DFT results

triclinic WSTe in P1 | vdW-DF-C09 (remark: doubtful: it includes the strain energy of another functional's geometry) | energy measured from that of the R3m ordering with an unlike-pair fraction of 40%: -36.21 meV/atom